{"formula": "atomic H adsorbed on Si-terminated tetragonal MoSi2(112) precovered with 4.0 N(CH3)2 per nm²", "case": "slab cell with a surface area of 1.24 nm²", "xc": "RPBE//rev-vdW-DF2", "remark": "the same calculation in rev-vdW-DF2 missed its lab check on clean surfaces", "formation energy w.r.t. H2 gas [eV]": -0.24, "ΔE_ads relative to the clean surface (positive = weaker adsorption) [eV]": 0.23}
{"formula": "interstitial fluorine in amorphous InGaZnO4 quenched at 3 K/ps", "case": "site occupied as fluoride at defect charge -1, F bound 1.94 Å from Ga and 2.17 Å from In, electron chemical potential at the CBM, ½F2 reference state", "xc": "DFT-r2SCAN", "remark": "a learned potential made the glass; not checked against measurements; one site in one model; includes a lasting rearrangement of the glass", "defect formation energy E^f[X^q] for q = -1 [eV]": -3.12}
{"formula": "Cl_O in amorphous In-Ga oxide (In:Ga = 1:5)", "case": "O site with original O–Ga bond lengths of 1.89, 1.93, 2.06 and 2.28 Å, EF at the CBM, referenced to ½Cl2 and ½O2", "xc": "HISS", "remark": "a learned potential made the glass; not checked against measurements; one site in one model; includes a lasting rearrangement of the glass", "defect formation energy E^f[X^q] for q = -1 [eV]": 3.18}
{"formula": "Mo(C2H5)Cp2Cl adsorbed on Mo(110)", "xc": "RPBE//rev-vdW-DF2", "remark": "the same calculation in rev-vdW-DF2 missed its lab check; some starts fell apart, so it may be short-lived", "energy of formation from Mo(s), CH4(g), HCl(g) and H2(g) [eV]": 12.70}
{"formula": "Ru(Me-amd) adsorbed on Ru/Si-terminated CsCl-type RuSi(110)", "case": "Me-amd: N,N'-dimethylacetamidinate", "xc": "RPBE//rev-vdW-DF2", "remark": "the same calculation in rev-vdW-DF2 missed its lab check", "energy of formation from Ru(s), CH4(g), NH3(g) and H2(g) [eV]": 6.40}
{"formula": "CH2N adsorbed on N-terminated ε-TaN(10-11)", "xc": "r2SCAN+rVV10//rev-vdW-DF2", "remark": "the same calculation in rev-vdW-DF2 missed its lab check", "formation energy relative to CH4(g), NH3(g) and H2(g) [eV]": -0.34}
{"formula": "adsorbed CN on Ru(0001) with preadsorbed O at 9.8 atoms/nm²", "case": "slab cell with a surface area of 1.02 nm²", "xc": "RPBE//rev-vdW-DF2", "remark": "the same calculation in rev-vdW-DF2 missed its lab check on clean surfaces", "formation energy relative to CH4(g), NH3(g) and H2(g) [eV]": 3.52, "ΔE_ads relative to the clean surface (positive = weaker adsorption) [eV]": 1.22}
{"formula": "BO on Si-terminated MnP-type RhSi(011), axes b < a < c", "xc": "optB88-vdW//rev-vdW-DF2", "remark": "the same calculation in rev-vdW-DF2 missed its lab check", "formation energy relative to BH3(g), H2O(g) and H2(g) [eV]": -2.10}
{"formula": "N_O in amorphous In-Zn oxide (In:Zn = 2:1)", "case": "O site, original bond lengths 2.09 Å (Zn) and 2.15, 2.17, 2.21 Å (In), Fermi energy at the CBM, relative to ½N2 and ½O2", "xc": "DD-PBE0", "remark": "a learned potential made the glass; not checked against measurements, and a related check on crystals missed; one site in one model", "defect formation energy E^f[X^q] for q = +1 [eV]": 4.98, "defect formation energy E^f[X^q] for q = -1 [eV]": 4.01}
{"formula": "O vacancy near the interface of SiO2 on Si0.75Ge0.25(001) at the in-plane lattice constant of Si", "case": "site with bonds to 2 Si in the amorphous SiO2 layer, 2.7 Å from interface 1, EF at the top of the Si0.75Ge0.25 valence band, with respect to O2 molecules", "xc": "DFT-r2SCAN", "remark": "one site in one model; not converged with the cell's size; not checked against measurements", "E^f (q = +2) [eV]": 9.52}
{"formula": "CCH2OH adsorbate on Ir(111)", "xc": "rev-vdW-DF2", "remark": "this method missed its lab check", "formation energy relative to CH4(g), H2O(g) and H2(g) [eV]": 1.60}
{"formula": "Ti(CH3C(CH2)CH3)F3 on Al-terminated Al3Ti(110)", "xc": "r2SCAN+rVV10//rev-vdW-DF2", "remark": "the same calculation in rev-vdW-DF2 missed its lab check", "energy of formation from Ti(s), CH4(g), HF(g) and H2(g) [eV]": -3.50}
{"formula": "CHNCHO adsorbate on Cu(111)", "xc": "r2SCAN+rVV10//rev-vdW-DF2", "remark": "the same calculation in rev-vdW-DF2 missed its lab check", "E_f (vs. CH4(g), NH3(g), H2O(g), H2(g)) [eV]": 4.52}
{"formula": "adsorbed CHCHC on the Si termination of C49-TiSi2(021) (indexed with a < c < b)", "xc": "RPBE//rev-vdW-DF2", "remark": "the same calculation in rev-vdW-DF2 missed its lab check", "formation energy ΔEf with respect to gaseous CH4 and H2 [eV]": 4.10}
{"formula": "MoO(NH2) adsorbate on the mixed molybdenum/nitrogen termination of beta-Mo2N(001)", "xc": "r2SCAN+rVV10//rev-vdW-DF2", "remark": "the same calculation in rev-vdW-DF2 missed its lab check", "energy of formation from Mo(s), NH3(g), H2O(g) and H2(g) [eV]": -1.94}
{"formula": "CH3CHCH adsorbed on N/Ti-terminated TiN(100)", "xc": "RPBE//rev-vdW-DF2", "remark": "the same calculation in rev-vdW-DF2 missed its lab check", "formation energy ΔEf with respect to gaseous CH4 and H2 [eV]": 3.94}